Calculated properties

formula  symmetry  system  functional  remark  result
gas-phase dissociative ionization e⁻ + Ti(SMe)4 → Ti(SMe)3 + SMe⁺ (rearranged) + 2 e⁻  -  -  PBE0-D3(BJ)//ωB97X-D3(BJ)  not checked against measurements  thermochemical threshold energy at 0 K 10.94 eV
interstitial C near the interface between nitrided SiO2 and the polar faces of 4H-SiC  -  0.6 Å into the amorphous SiO2 from interface 2, the C face, (000-1), of 4H-SiC against nitrided SiO2, bonded to 1 N + 1 O + 1 Si at charge +2, bonded to 1 N + 1 O + 2 Si at charge -2  HSE06  one site in one model  net spin moment (charge state 0) 0.00 μB; length of the C atom's shortest bond, to O (charge state 0) 1.248 Å; intrinsic atomic orbital (IAO) charge of the C atom (charge state 0) 0.08 e
amorphous In-Ga-Zn oxide (In:Ga:Zn = 1:2:1)  -  Ga atom (bonded to 4 O; 3.46 Å from the defect) at interstitial H (charge -1; as H on metal; nearest metals Zn at 1.6 Å, Zn at 1.8 Å, Zn at 2.9 Å, In at 3.3 Å and Ga at 3.5 Å)  r2SCAN  such values missed their lab check; a learned potential made the glass; usually not the lowest form at this charge; includes a lasting rearrangement of the glass  quadrupole coupling C_Q of ⁷¹Ga 14.7 MHz; field-gradient asymmetry η 0.72
a-InGaZnO4 with 6.9 surface OH sites per nm²  -  band of the C-C stretch of CH3 bonded to C (mixed with the skeletal bend at SiH2 bonded to N and O; bend of OH bonded to Ga and In; the 3rd highest in wavenumber of 3 such; one mode per cell) at the reacting site before the step O-H* + O-SiH2(NHtBu)* → (O)2SiH2* + tBuNH2 (earlier: SiH2(NHtBu)2 binds at O-H and loses NHtBu as tBuNH2), 1.2 nm² surface cell  rev-vdW-DF2  such values missed their lab check in r2SCAN+rVV10; one small patch, and a learned potential made the glass  harmonic wavenumber 724 cm-1
amorphous gallium-zinc oxide (2:1 Ga:Zn)  -  O atom (neighbours Ga at 1.85 Å (which has 4 O), Zn at 1.94 Å (4 O), Zn at 2.09 Å (4 O), Zn at 2.14 Å (2 O); 2.93 Å from the defect) at an O vacancy (charge 0; the missing O was bonded to 1 Ga and 2 Zn; nearest metals Zn at 1.3 Å, Ga at 1.8 Å, Zn at 2.8 Å, Ga at 3.0 Å and Zn at 3.1 Å), convolved with a 1 eV broadening function, energies calibrated on the observed peak of ZnO  LAK with a full core hole on r2SCAN geometries  such values missed their lab check; a learned potential made the glass; includes a lasting rearrangement of the glass  onset of the O K-edge absorption (where the cross-section reaches 0.25 Mb) 531.80 eV; centroid of the O K-edge absorption (over 528 to 548 eV) 538.21 eV; peak energy of the O K-edge absorption (1st of 2 peaks) 535.0 eV; peak energy of the O K-edge absorption (2nd of 2 peaks) 543.9 eV
monoclinic HfO2  P21/c  Al on Hf's site next to a vacancy of O, on the O site with 4 Hf neighbours at a mean 2.20 Å, net spin 0 μB at charge -1 and 1 μB at charge -2  HISS  the pair isn't bound at some charges; from an extrapolated curve; such barriers missed their lab check, and real ones can be far lower  Marcus capture barrier (electron capture at charge -1) 0.12 eV
tungsten (W)  #223  Nb_W center, lowest-energy inequivalent site  r2SCAN  -  Bader charge of Nb 0.90 e; magnetic moment of Nb 0 μB; relaxation volume 1.8 Å³; shortest Nb-W distance 2.54 Å
amorphous gallium-zinc oxide (1:2 Ga:Zn)  -  O atom (neighbours Ga at 1.91 Å (which has 3 O), Zn at 1.94 Å (4 O), Zn at 2.00 Å (4 O), Zn at 2.00 Å (3 O); 2.5 Å from the defect) at an O vacancy holding one H (charge +1; as H on metal; the missing O was bonded to 1 Ga and 3 Zn; nearest metals Ga at 1.7 Å, Zn at 2.2 Å, Zn at 2.3 Å, Zn at 2.6 Å and Zn at 3.4 Å)  LAK on r2SCAN geometries  such values missed their lab check; a learned potential made the glass  quadrupole coupling C_Q of ¹⁷O -2.35 MHz; field-gradient asymmetry η 0.50
H-Si(100)(2×1) with one Si-H bond on each dimer atom  -  recoil ejection of H from the surface, kick 50° from the outward normal at a random open azimuth to the outermost H, which has 1 H-Si bond to the surface, 1.18 nm² cell at 0 K, single trajectory after a 4.711 eV recoil  r2SCAN molecular dynamics  -  kinetic energy of the H along the normal (at 3.23 fs) 0.87 eV; kinetic energy of the H along the normal (at 8.68 fs) 0.22 eV; kinetic energy of the H along the normal (at 17.24 fs) 0.14 eV; kinetic energy of the H along the normal (at 28.52 fs) 0.08 eV; kinetic energy of the H along the normal (at 41.24 fs) 0.07 eV; kinetic energy of the H along the normal (at 55.23 fs) 0.06 eV
CH3C(CH2)NH2 on a NiSi(010) surface terminated by both Ni and Si atoms (indexed with b < a < c)  -  -  r2SCAN+rVV10//rev-vdW-DF2  the same calculation in rev-vdW-DF2 missed its lab check  adsorption energy (negative if bound) -2.82 eV; formation energy (against CH4(g), NH3(g) and H2(g)) 0.82 eV
Rh(100): cyclo[CCHCH(O)CHCH]* → cyclo[CCCHCH(O)CH]* + H*  -  -  optB88-vdW//rev-vdW-DF2  the same calculation in rev-vdW-DF2 missed its lab check  activation barrier from the adsorbed reactant 0.64 eV
gaseous PbS2  -  name: lead disulfide  binary-encounter-Bethe (BEB) theory on G0W0 levels//ωB97X-D3(BJ)  not checked against measurements; too low, as an outer core shell is left out  total electron-impact ionization cross section at 10 eV 0.195 Å²; total electron-impact ionization cross section at 12 eV 1.53 Å²; total electron-impact ionization cross section at 15 eV 3.93 Å²; total electron-impact ionization cross section at 20 eV 7.03 Å²; total electron-impact ionization cross section at 30 eV 10.6 Å²; total electron-impact ionization cross section at 50 eV 12.4 Å²
4H-SiC  P63mc  N on C's site next to S on C's site, in its lowest form at each charge  HSE06  the pair may not be bound; not checked against measurements  relaxation volume (charge +2, Fermi level at the valence band top) 7.6 Å³; relaxation volume (charge +2, Fermi level at the conduction band bottom) 8.4 Å³; slope of the formation energy with tensile biaxial strain in the (001) plane (charge +2, Fermi level at the valence band top) -273 meV/%; slope of the formation energy with tensile strain under uniaxial stress along [100] (charge +2, Fermi level at the valence band top, minimum over orientations) -119 meV/%; slope of the formation energy with tensile strain under uniaxial stress along [100] (charge +2, Fermi level at the valence band top, maximum over orientations) -101 meV/%
amorphous MgAl2O4 network  -  one He atom, at rest in the deepest energy well of a single cell, centered 2.4 Å from the closest atom of the undisturbed matrix, with a closest contact of 2.46 Å between He and O  r2SCAN+rVV10  a learned potential made the glass  harmonic wavenumber of the guest with the glass held still (highest mode) 410 cm-1; harmonic wavenumber of the guest with the glass held still (2nd highest mode) 320 cm-1; harmonic wavenumber of the guest with the glass held still (3rd highest mode) 220 cm-1
SiH3CH3 on the Si-terminated (10-12) surface of NbSi2 precovered with 6.5 Br/nm²  -  supercell area of 1.53 nm²  RPBE//rev-vdW-DF2  the same calculation in rev-vdW-DF2 missed its lab check on clean surfaces; the surface itself rearranges; an adsorbed state may be short-lived  adsorption energy (negative if bound) 0.19 eV
amorphous Ga-Zn oxide (Ga:Zn = 5:1)  -  O atom (neighbours Ga at 1.84 Å (which has 4 O), Ga at 1.98 Å (5 O), Ga at 2.00 Å (5 O)), defect-free, quenched sample 5, 1 eV broadening, energy scale calibrated to ZnO's measured peak  LAK with a full core hole on r2SCAN geometries  not checked against measurements; a learned potential made the glass  peak cross-section of the O K-edge absorption (1st of 2 peaks) 1.44 Mb; peak cross-section of the O K-edge absorption (2nd of 2 peaks) 0.59 Mb
AlSb (F-43m) with 6.25% of the Sb atoms replaced by S (1.1×10²¹ cm⁻³)  -  periodic dopant array, charge state q = 0, cell fixed to the undoped r2SCAN+rVV10 lattice, no SOC  HSE06 on r2SCAN geometries  not checked against measurements  computed band gap of the undoped host 1.738 eV
adsorbed N2O on Me-amd-precovered (2.5 nm⁻²) Ir(111)  -  1.61 nm² cell, Me-amd: N,N'-dimethylacetamidinate  rev-vdW-DF2  -  shortest bond from adsorbate N to surface Ir 2.01 Å; shortest bond from adsorbate O to surface Ir 2.06 Å; N-N bond length within the adsorbate 1.22 Å; N-O bond length within the adsorbate 1.38 Å
cassiterite (stannic oxide)  -  Nb_Sn-Ga_Sn pair, charge +1, spin 1/2, about Cs symmetry, nucleus: Nb with 6 O at 1.86 to 2.09 Å, part of the defect, 4.81 Å from the atom with the most spin  PBEsol on HSE06 geometries  -  net spin on the atom (in its Voronoi cell) -0.001 electrons
α-Al2O3(0001) hydroxylated to 15.3 bridging OH/nm²  -  reaction O-H* + (O)2Zr(NEtMe)2* → (O)3Zr(NEtMe)* + HNEtMe (later ligand exchange; following O-H* + Zr(NEtMe)4 → O-Zr(NEtMe)3* + HNEtMe and then O-H* + O-Zr(NEtMe)3* → (O)2Zr(NEtMe)2* + HNEtMe; the grafted Zr is bonded to two O and one OH of the surface), cell area 1.37 nm²  r2SCAN+rVV10  -  highest occupied level of the slab (before the step, relative to vacuum) -4.35 eV; lowest unoccupied level of the slab (before the step, relative to vacuum) -0.80 eV; change in the cell's outward dipole (at the transition state, from the surface before the step) 0.13 e Å
AgCl(100) slab  -  reaction Ag(TMEDA)* + Cl* → Ag vacancy + AgCl(TMEDA)(g) (TMEDA = tetramethylethylenediamine) at a top Ag atom (originally bonded to 4 Cl), 1.81 nm² supercell  rev-vdW-DF2//r2SCAN+rVV10  not checked against measurements; the whole slab distorted, so it may not be the real surface  desorption energy of the etch product 1.99 eV
a single Sb adatom on Pd(100)  -  -  transition-state theory on PBEsol  the same calculation in r2SCAN+rVV10 missed its lab check on barriers; the prefactor is assumed, and may be tenfold off  rate per path of exchange with a surface atom (25 °C) 1.7e-05 s⁻¹; rate per path of exchange with a surface atom (100 °C) 0.049 s⁻¹; rate per path of exchange with a surface atom (250 °C) 440 s⁻¹; rate per path of exchange with a surface atom (400 °C) 69000 s⁻¹
magnesia (MgO)  -  V_Mg-Ti_Mg pair, lowest-energy configuration for each charge state  r2SCAN  not checked against measurements  transition level above valence band (-1/-2) 5.13 eV; pressure coefficient of the transition level's height above the valence band (-1/-2) 29 meV/GPa; pressure coefficient of the transition level's depth below the conduction band (-1/-2) 32 meV/GPa
one Cu atom adsorbed on two Ni monolayers grown pseudomorphically on Ru(0001)  -  -  transition-state theory on RPBE with PBEsol's prefactor  not checked against measurements; the adatom is metastable, as it's lower once it enters or rearranges the surface; it's partly embedded in the top layer; the added element's arrangement is assumed  rate per path of hopping in the easiest direction (25 °C) 1.5e+11 s⁻¹